Simulation summary

Within DFT-r2SCAN, TiNbGe (P4/nmm) is found to have an avg. Bader charge (Ti) of 0.81 e, an avg. Bader charge (Nb) of 0.81 e and an avg. Bader charge (Ge) of -1.63 e.
cubic Mn2RhZn intermetallic (F-43m) was studied in DFT-r2SCAN, where its avg. Bader charge (Mn) equals 0.51 e, its avg. Bader charge (Rh) equals -1.08 e and its avg. Bader charge (Zn) equals 0.05 e.
urea (CH4ON2) was studied in r2SCAN+rVV10, where its avg. Bader charge (C) equals 2.03 e, its avg. Bader charge (H) equals 0.49 e, its avg. Bader charge (O) equals -1.31 e and its avg. Bader charge (N) equals -1.33 e.
Within DFT-r2SCAN, monoclinic Sr2NiZn2 intermetallic (C2/m) is found to have an avg. Bader charge (Sr) of 1.28 e, an avg. Bader charge (Ni) of -0.96 e and an avg. Bader charge (Zn) of -0.80 e.
cubic dysprosium rhodium carbide DyRh3C (Pm-3m) was studied in DFT-r2SCAN, where its avg. Bader charge (Dy) equals 1.63 e, its avg. Bader charge (Rh) equals -0.28 e and its avg. Bader charge (C) equals -0.79 e.
Within r2SCAN+rVV10, monoclinic IrO(Se2O5)(SeO3) (Cc) is found to have an avg. Bader charge (Ir) of 2.21 e, an avg. Bader charge (Se) of 2.11 e and an avg. Bader charge (O) of -0.95 e.
orthorhombic Zn5Ga2Al2 intermetallic (Imma) was studied in DFT-r2SCAN, where its avg. Bader charge (Zn) equals -0.27 e, its avg. Bader charge (Ga) equals -0.12 e and its avg. Bader charge (Al) equals 0.81 e.
monoclinic tantalum vanadium nitride TaV2N (C2/m) was studied in DFT-r2SCAN, where its avg. Bader charge (Ta) equals 0.47 e, its avg. Bader charge (V) equals 0.66 e and its avg. Bader charge (N) equals -1.79 e.
rhombohedral zinc platinum oxide ZnPtO3 (R-3) was studied in DFT-r2SCAN, where its avg. Bader charge (Zn) equals 1.38 e, its avg. Bader charge (Pt) equals 1.60 e and its avg. Bader charge (O) equals -0.99 e.
tetragonal Sr2NiSbO6 (I4/m) was studied in r2SCAN+U, where its avg. Bader charge (Sr) equals 1.63 e, its avg. Bader charge (Ni) equals 1.52 e, its avg. Bader charge (Sb) equals 3.03 e and its avg. Bader charge (O) equals -1.30 e.
Within r2SCAN+U, orthorhombic zinc nickel rhodium oxide ZnNiRhO4 (Imma) is found to have an avg. Bader charge (Zn) of 1.34 e, an avg. Bader charge (Ni) of 1.36 e, an avg. Bader charge (Rh) of 1.56 e and an avg. Bader charge (O) of -1.07 e.
orthorhombic V5Mo intermetallic (Cmmm) was studied in DFT-r2SCAN, where its avg. Bader charge (V) equals 0.20 e and its avg. Bader charge (Mo) equals -0.98 e.
orthorhombic Sr6TeS4 (Cmcm) was studied in r2SCAN+rVV10, where its avg. Bader charge (Sr) equals 1.40 e, its avg. Bader charge (Te) equals -1.61 e and its avg. Bader charge (S) equals -1.60 e.
cubic strontium nickel antimonide SrNi4Sb12 (Im-3) was studied in DFT-r2SCAN, where its avg. Bader charge (Sr) equals 1.39 e, its avg. Bader charge (Ni) equals -0.23 e and its avg. Bader charge (Sb) equals -0.04 e.
triclinic copper vanadium sulfide Cu2V7S12 (P-1) was studied in DFT-r2SCAN, where its avg. Bader charge (Cu) equals 0.68 e, its avg. Bader charge (V) equals 1.50 e and its avg. Bader charge (S) equals -0.99 e.
trigonal lithium magnesium aluminum fluoride LiMgAlF6 (P321) was studied in DFT-r2SCAN, where its avg. Bader charge (Li) equals 0.92 e, its avg. Bader charge (Mg) equals 1.80 e, its avg. Bader charge (Al) equals 2.64 e and its avg. Bader charge (F) equals -0.89 e.
Within r2SCAN+U, AgCo2GaF8 (C2/m) is found to have an avg. Bader charge (Ag) of 0.80 e, an avg. Bader charge (Co) of 1.57 e, an avg. Bader charge (Ga) of 2.22 e and an avg. Bader charge (F) of -0.77 e.
SrCu3Ru4O12 (Im-3) was studied in DFT-r2SCAN, where its avg. Bader charge (Sr) equals 1.61 e, its avg. Bader charge (Cu) equals 1.22 e, its avg. Bader charge (Ru) equals 1.80 e and its avg. Bader charge (O) equals -1.04 e.
hexagonal Ca2Mg6Sn3 intermetallic (P-62m) was studied in DFT-r2SCAN, where its avg. Bader charge (Ca) equals 1.41 e, its avg. Bader charge (Mg) equals 1.23 e and its avg. Bader charge (Sn) equals -2.98 e.
Within DFT-r2SCAN, orthorhombic Cu14AgGa intermetallic (Amm2) is found to have an avg. Bader charge (Cu) of 0.00 e, an avg. Bader charge (Ag) of -0.24 e and an avg. Bader charge (Ga) of 0.29 e.
Within DFT-r2SCAN, PdSe2 (Pnnm) is found to have an avg. Bader charge (Pd) of 0.21 e and an avg. Bader charge (Se) of -0.11 e.
Within DFT-r2SCAN, orthorhombic Y3Ga4 intermetallic (Cmcm) is found to have an avg. Bader charge (Y) of 1.54 e and an avg. Bader charge (Ga) of -1.16 e.
rhombohedral Sc2Hf3Zn2 intermetallic (R3m) was studied in DFT-r2SCAN, where its avg. Bader charge (Sc) equals 1.41 e, its avg. Bader charge (Hf) equals -0.06 e and its avg. Bader charge (Zn) equals -1.33 e.
Within r2SCAN+rVV10, triclinic C16H28N2NiO10S4 (P-1) is found to have an avg. Bader charge (N) of -1.13 e, an avg. Bader charge (H) of 0.24 e, an avg. Bader charge (Ni) of 0.58 e, an avg. Bader charge (C) of 0.48 e, an avg. Bader charge (O) of -1.23 e and an avg. Bader charge (S) of -0.11 e.
Within r2SCAN+U, K2PbCu(NO2)6 (Fmmm) is found to have an avg. Bader charge (K) of 0.92 e, an avg. Bader charge (Pb) of 1.45 e, an avg. Bader charge (Cu) of 1.07 e, an avg. Bader charge (N) of 0.48 e and an avg. Bader charge (O) of -0.60 e.
In7Cl9 (Pa-3) was studied in r2SCAN+rVV10, where its avg. Bader charge (In) equals 0.92 e and its avg. Bader charge (Cl) equals -0.71 e.
Within DFT-r2SCAN, monoclinic yttrium gold oxide Y4AuO7 (C2/m) is found to have an avg. Bader charge (Y) of 2.21 e, an avg. Bader charge (Au) of 0.71 e and an avg. Bader charge (O) of -1.37 e.
triclinic Pb6B10O21 (P-1) was studied in DFT-r2SCAN, where its avg. Bader charge (Pb) equals 1.45 e, its avg. Bader charge (B) equals 2.42 e and its avg. Bader charge (O) equals -1.57 e.
hexagonal Sc4GaSiC2 (P-6m2) was studied in DFT-r2SCAN, where its avg. Bader charge (Sc) equals 1.66 e, its avg. Bader charge (Ga) equals -1.10 e, its avg. Bader charge (Si) equals -1.16 e and its avg. Bader charge (C) equals -2.19 e.
Within DFT-r2SCAN, cubic HfRh intermetallic (Pm-3m) is found to have an avg. Bader charge (Hf) of 1.62 e and an avg. Bader charge (Rh) of -1.62 e.
Within DFT-r2SCAN, tetragonal HfMo2Al2 intermetallic (P4/mbm) is found to have an avg. Bader charge (Hf) of 1.25 e and an avg. Bader charge (Mo) of -1.24 e.
Within DFT-r2SCAN, cubic palladium gold boride Pd6Au2B (Fm-3m) is found to have an avg. Bader charge (Pd) of -0.03 e, an avg. Bader charge (Au) of -0.15 e and an avg. Bader charge (B) of 0.45 e.